Formula	Symmetry	Case	Functional	Remark	Result	expt.
BaPbZr2O6	#25	-	PBEsol	-	formation energy -3.0 eV/atom	-
KF	Fm-3m	-	PBE	-	bulk modulus 30 GPa	bulk modulus 30.5 GPa
Hf2P	P-62m	-	AM05	doubtful: it includes the strain energy of another functional's geometry	formation energy -1.0 eV/atom	-
TiBr3	-	sheet	PBE	-	work function 4.9 eV	-
Ta2VSi6	#21	-	MACE-MPA-0 (machine-learned potential)	-	volume 14 Å³/atom	-
SnReSe4	P-6m2	-	r2SCAN+rVV10	-	theoretical band gap 0.0 eV	-
RuCoNiSi6	#107	under an applied pressure of 4.5 GPa	PBEsol	-	density of states within about 0.2 eV of the Fermi level 0.348 states/eV per atom	-
Mg2GeSiO6	#146	-	AM05	-	theoretical smallest direct gap 4.814 eV	-
SnZnSi2O6	#15	(100) plane strained biaxially by +2.25%, remaining dimensions unchanged	r2SCAN	-	mean distance to the nearest neighbour 1.717 Å; shortest distance from Si to its first shell of neighbours 1.617 Å; longest distance from Si to its first shell of neighbours 1.653 Å	-
Cd2Hg2Cl3I5	#25	(001) biaxial strain, ε = +2%	HSE06@PBE	-	theoretical band gap 2.1 eV	-
Y2ScInN4	#160	(11-20) biaxial strain, ε = +0.5%	PBE	doubtful	electron effective mass 0.38 m_e	-
Na6CTe	Pmmm	-	PBE	-	volume 33 Å³/atom	-